In experiments on Ho0.5Pr0.5Al2 (alloy), the saturation moment per atom is 1.13 μB (4.2 K). Calculations on cubic Al₄HoPr in F4̄3m with r²SCAN (remark: 4f moments left out) yield a net magnetic moment μ of 0.00 μ_B/atom.

With r²SCAN, we obtain for tetragonal Au₂BaTh₃ in P4/mmm a net magnetic moment μ of 0.00 μ_B/atom.

Calculations on GeH(NMe2)3, 120 °C with B3LYP-D3(BJ) yield a surface reaction energy on oxide of -0.52 eV.

Calculations on tetragonal AcGaGe in I4₁md with r²SCAN yield a volumetric mass density of 7.96 g/cm³, an E_hull (compound itself excluded from the hull) of -20 meV atom⁻¹, an atomisation energy per atom of 4.20 eV per atom and a N(E_F) of 0.28 per eV per atom.

With r²SCAN+rVV10, we obtain for rhombohedral B₆Cs₂O₁₂Pb in R3̄c a volumetric mass density of 4.27 g/cm³, an E_hull (compound itself excluded from the hull) of 25 meV atom⁻¹ and an atomisation energy per atom of 6.02 eV per atom.

Calculations on the (10-10) surface of LaRu3B2 in P6/mmm with GGA-PBE yield an electron work function of 2.64 eV.

Calculations on the dimer-reconstructed surface with NC–Si–NH–Si(O)–F units at an applied strain of +1% with Quantum ESPRESSO (PBE, equivalent core) yield a N 1s core-level shift of -1.39 eV and a left-atom Si 2p core level shift of 1.32 eV.

With HSE06+D3, we obtain for monoclinic Hg₂O₄S in P2/c a net magnetic moment μ of 0.00 μ_B/atom.